[LDA] TiMo in Cmmm, orthorhombic: density of states within about 0.2 eV of the Fermi level = 1.080 states/eV per atom, mean Fermi velocity = 4.897 10⁵ m/s
[r2SCAN] AuAg₇InSn in Pm, monoclinic, uniaxially strained by +0.8% along [001]: density of states within about 0.2 eV of the Fermi level = 0.295 states/eV per atom, energy relative to the unstrained cell = 0.135 meV/atom, uniaxial stress, positive in tension = 0.466 GPa
[LDA (VWN)] Si₂SeCTe₅ in P3m1, trigonal, at a pressure of 2 GPa (remark: doubtful): density of states within about 0.2 eV of the Fermi level = 0.164 states/eV per atom
[optB86b-vdW] Ta₂TiVC₄ in C2/m, monoclinic, uniaxially strained by +2.4% along [010]: density of states within about 0.2 eV of the Fermi level = 0.425 states/eV per atom
[PBEsol] CaAl₂ in I4/mmm, tetragonal, at the lattice parameters of CaCd₂ (remark: doubtful): density of states within about 0.2 eV of the Fermi level = 0.453 states/eV per atom
[PBEsol] Ba2RuTaO6 in Fm-3m, +2% uniaxial strain along [001]: density of states within about 0.2 eV of the Fermi level = 0.353 states/eV per atom, spin polarisation near the Fermi level = -75.86 %, largest spin moment on one atom = 0.736 μB, energy relative to the unstrained cell = 4.184 meV/atom, uniaxial stress, positive in tension = 5.416 GPa
[PBE+D3(BJ)] CoS (cobalt monosulfide) in P4/nmm, tetragonal: density of states within about 0.2 eV of the Fermi level = 0.818 states/eV per atom, mean Fermi velocity = 3.054 10⁵ m/s, spin polarisation near the Fermi level = 34.15 %, largest spin moment on one atom = 0.364 μB, Drude plasma energy (mean over directions) = 4.104 eV, Drude plasma energy (in the basal plane) = 4.889 eV
[PBE] CoRuCu in P3m1, trigonal: density of states within about 0.2 eV of the Fermi level = 1.269 states/eV per atom, spin polarisation near the Fermi level = -22.66 %, largest spin moment on one atom = 1.344 μB
[PBE+D3(BJ)] Zn₂BiBr in R3m, rhombohedral: density of states within about 0.2 eV of the Fermi level = 0.165 states/eV per atom
[r2SCAN] Zr3CN in R-3, +1.6% uniaxial strain along [0001]: density of states within about 0.2 eV of the Fermi level = 0.678 states/eV per atom, energy relative to the unstrained cell = 3.412 meV/atom, uniaxial stress, positive in tension = 4.684 GPa
[rev-vdW-DF2] Zr₂CSn MAX phase, uniaxially strained by +1.6% along [112̄0]: density of states within about 0.2 eV of the Fermi level = 0.391 states/eV per atom
[SCAN] BaCaRu₂O₆ in I4̄2m, tetragonal: density of states within about 0.2 eV of the Fermi level = 0.780 states/eV per atom